Computed values

At the DFT-HSE06 level, rhombohedral RbOs(BO3)2 in R-3, No. 148 shows a calculated least direct gap of 2.74 eV. According to the learned potential PET-MAD, at its own relaxed structure and not DFT's, orthorhombic ZrSi2N4 in Pna21, No. 33 has a volume in a learned potential, at its own relaxed structure of 12.06 Å³ per atom, a formation energy in a learned potential, at its own relaxed structures of -1.294 eV per atom and an energy above rivals in a learned potential, at its own relaxed structures of 161 meV per atom.